{"formula": "purple plague (gold dialuminide)", "case": "isolated S solute atom", "xc": "r²SCAN", "remark": "it replaces Au", "strongest binding with a neighbouring vacancy [eV]": 0.83}